DFT-r2SCAN gives BaZn2O3 (#36) a formation enthalpy of -2.0 eV atom⁻¹. r2SCAN+U with the gap of HSE06, with independent particles gives crednerite (CuMnO2) a k_film(248 nm) of 1.04 and a thin-film refractive index (n) at λ = 248 nm of 2.49. r2SCAN+rVV10 predicts that Y2In2Se5 (#164) has a magnetic moment per atom of 0.0 μB/atom. ensemble Monte Carlo (on r2SCAN's valleys corrected by HSE06) predicts that Ga2TeSe2 (#109) has an electron drift velocity at 100 kV/cm of 0.54 10⁷ cm/s. DFT-r2SCAN gives TiNb2O6 (#31) a V/N of 11 Å³/atom. DFT-r2SCAN gives the (100) surface of FePS (P21/c) (no spin) a workfunction of 5.1 eV. DFT-r2SCAN gives Sr2Cu15Zn2(10-11) (#166) a workfunction of 3.2 eV. Boltzmann equation in r2SCAN+rVV10 predicts that delafossite CuGaO2 has a coherence fraction κC/(κP + κC) at 300 K from r2SCAN BTE calculations of 0.41 %, a r2SCAN Boltzmann-transport lattice thermal conductivity anisotropy (highest/lowest direction) at 300 K of 1.82, a minimum principal component of κph(300 K) from the BTE at the r²SCAN level of 25.84 W/(m K), a mean phonon Γ/ω at 300 K (r2SCAN BTE) of 1.59 % and a lattice thermal conductivity (κxx + κyy + κzz)/3 at 300 K (r2SCAN, BTE) of 32.93 W/(m K). DFT-r2SCAN predicts that B3 MgTe has a hydrostatic charge constant (dh) of 0.0 pC/N, a largest shear piezoelectric strain constant of 6.3 pC/N and a maximum thickness-shear mode (TSM) coupling k² of 1.2 %. DFT-PBEsol gives Sc5MgIn3 (P63/mcm) (wavelength: 633, thickness: 10) a spectrally averaged (400–700 nm) volume-normalised absorption of a small nanosphere in water of 18.6 μm² per μm³, a spectrally averaged (700–1350 nm) volume-normalised absorption of a small nanosphere in water of 6.2 μm² per μm³ and a ⟨ε2^inter⟩ (λ = 800–2500 nm) of 35.3. anisotropic Eliashberg theory in r2SCAN gives Sc6SiS5 (#12) an anisotropic Eliashberg Tc with the r2SCAN functional (incl. SOC correction, if any) of 0.4 K. DFT-r2SCAN predicts that BeGeAs2(112) (#122) (remark: may be polar) has a surface energy γ of 1.1 J/m^2.